Computed values

hexagonal ZnTiO3(0001) surface, 18.4 Å film | GGA-PBEsol | surface energy 0.6 J/m2
GaAl (Pm) | r²SCAN | volume 17 Å³/atom
NbSiC2(11-20) surface (P3m1), 4.8 Å film | GGA-PBE | mean distance to the nearest neighbour 1.899 Å | distance between the film's outermost nuclei 3.451 Å | shortest distance between two atoms 1.770 Å
scheelite-type PbWO4(001) surface, 8.9 Å film | PBE0@PBE | electron affinity 3.1 eV